Calculated properties

Within r²SCAN, an O atom (bonded to 2 In and 1 Zn; 3.06 Å from the defect) at interstitial H (charge -1; as H on metal; nearest metals Ga at 1.6 Å, In at 2.7 Å, Ga at 2.7 Å, Ga at 2.9 Å and Zn at 2.9 Å) in amorphous InGaZnO4 with a low mass density of 5.24 g cm⁻³ (remark: not checked against measurements; a learned potential made the glass; usually not the lowest form at this charge; without the cell's charged background, about 0.2 eV higher per unit of positive charge; with the core hole its sign may differ) is found to have an initial-state O 1s binding-energy shift (relative to its element's mean in the defect-free film) of -0.21 eV and an initial-state O 1s binding-energy shift (relative to the same atom without the defect) of -0.11 eV.